Simulation summary

SevenNet-0 (machine-learned potential) predicts that rutile iridium dioxide (uniaxial strain ε = +1.5% along [001]) has an E_strained − E_unstrained of 1.778 meV/atom and a uniaxial tensile stress (negative in compression) of 3.412 GPa.

DFT (PBEsol) predicts that cubic Ir1 Si1 Ta1 (F-43m, no. 216) (uniaxial strain ε = -3% along [111]) has an E_strained − E_unstrained of 14.60 meV/atom and a uniaxial tensile stress (negative in compression) of -8.959 GPa.

PET-OMat-S (machine-learned potential) gives tetragonal Al1 In1 P2 (I-42d, no. 122) (+3% (001) biaxial strain, out-of-plane dimension fixed) an E_strained − E_unstrained of 19.61 meV/atom and an average in-plane stress (σxx + σyy)/2 (tensile > 0) of 4.197 GPa.

bond-order (force field) predicts that hexagonal zinc telluride (P6_422, no. 181) (uniaxial strain ε = -2.4% along [1-100]) (remark: doubtful: it relaxed to a cell whose proportions differ from the given one's by over 8%) has an E_strained − E_unstrained of 2.390 meV/atom and a uniaxial tensile stress (negative in compression) of -1.275 GPa.